Simulation summary

| crystal | space group | system | functional | result |
|---|---|---|---|---|
| InAl2NAs2 | Cm | at 4 GPa | r²SCAN+SOC | mean atomic volume 19 Å³ per atom |
| tetragonal SrAg5Zn | #119 | - | SevenNet-l3i5 (machine-learned potential) | second-order elastic constant C44 15.02 GPa; Voigt-Reuss-Hill Poisson ratio ν_VRH 0.404 |
| rhombohedral Lu2OSeF2 | #166 | - | GGA-PBEsol | mh* (harmonic average over directions) 0.592 m_e; G_VRH 58.79 GPa; Hill-averaged Young's modulus 152.1 GPa; second-order elastic constant C11 207.5 GPa; second-order elastic constant C12 109.7 GPa |
| LaGe5 | Immm | - | SOGGA11 | mean atomic volume 21 Å³ per atom |
| triclinic AgMnInTe3 | #1 | +3% biaxial strain in the (100) plane | GGA-PBEsol | net spin moment 0.0 Bohr magnetons per atom |
| cubic CdRhNiSn | #216 | - | HISS | second-order elastic constant C44 62.62 GPa; Voigt-Reuss-Hill Poisson ratio ν_VRH 0.435 |
| rhombohedral Cu3NbSe3Te | #160 | - | PET-OMAD-S (machine-learned potential) | second-order elastic constant C44 25.82 GPa; Voigt-Reuss-Hill Poisson ratio ν_VRH 0.250; longitudinal sound velocity vl (polycrystalline) 3.392 km s⁻¹; aggregate shear-wave velocity VS 1.958 km s⁻¹; θD from elastic constants 228.8 K |
| tetragonal Sr3AsFBr2 | #123 | - | HSE | formation energy per atom -2.2 eV per atom |